- LuHBrI [P3m1, #156]: HSE06+D3 energy relative to the P-3m1 ordering with 10% unlike pairs 0.056 meV/atom